First-principles data

GePTe (Pnna) was studied in r²SCAN+rVV10, where its hole mass (along a) equals 0.99 m_e, its hole mass (along b) equals 1.5 m_e and its hole mass (along c) equals 2.2 m_e.